Simulation summary

monoclinic Ti3Si5C8 (No. 6) by HSE06 → calculated widest band gap in the vicinity of the Fermi level 1.835 eV, calculated E_LUMO − E_HOMO 1.835 eV
cubic BiAuCa(110) surface, 14.5 Å thin film by r2SCAN+SOC → surface energy per unit area 0.70 J/m2
B2 AlIr (No. 221), bismuth on the aluminum site, on 1 of 16 sublattice sites by LDA → density of electronic states g(E) within roughly 0.4 eV on either side of the Fermi level 0.518 states/eV per atom
TaRuCu2 (I4/mmm), (100) surface, 3.6 Å film by r2SCAN → surface energy per unit area 2.29 J/m2
tetragonal HgAg2GeTe4(100) surface (No. 121), 6.3 Å thin film by HSE06 → calculated lowest direct bandgap 1.617 eV
Au2InSn, (11-20) film, about 8 Å thick (on the ordered crystal's own axes), with Al for the outermost In by LDA → calculated energy gap 0.00 eV
cubic Li-Ta-Ir-Al compound LiTaIrAl(110) surface (No. 216), 6.5 Å thin film by r2SCAN → mean nearest-neighbor separation 2.573 Å, distance between the top and bottom atomic planes of the slab 6.660 Å, separation of the closest pair of atoms 2.481 Å
orthorhombic Ca-Hg compound Ca5Hg3 (No. 69), gallium on the mercury site (9-fold site), on 1 of 12 sublattice sites by HSE06 (remark: doubtful: it includes the strain energy of another functional's geometry) → ΔE_sub 0.31 eV